Computed values

At the vdW-DF3-opt1 level, Pd2Cu2Ag3 [Cm, No. 8] ((010) plane strained biaxially by +3%) shows a DOS near EF (about ±0.2 eV) of 0.307 states/eV per atom.

At the r2SCAN meta-GGA level, VMn2Si [P4/mmm, No. 123] ((001) plane strained biaxially by -1.5%) (remark: doubtful) shows a DOS near EF (about ±0.2 eV) of 0.804 states/eV per atom, a mean Fermi velocity ⟨vF⟩ of 2.860 10⁵ m/s, a spin polarisation of the electronic states near the Fermi level of 9.92 % and a largest local magnetic moment (spin contribution) of 2.134 μB.

According to LDA (VWN), CdSnBi2 [Fm-3m] (at 6 GPa) has a DOS near EF (about ±0.2 eV) of 0.564 states/eV per atom and a mean Fermi velocity ⟨vF⟩ of 8.847 10⁵ m/s.

At the r2SCAN meta-GGA level, Ru2RhNi2Ga5 [R-3m] (+1% uniaxial strain along [0001], other dimensions held) shows a DOS near EF (about ±0.2 eV) of 0.390 states/eV per atom, an energy difference ΔE with respect to the unstrained lattice of 1.063 meV per atom and a uniaxial stress (tension positive) of 2.957 GPa.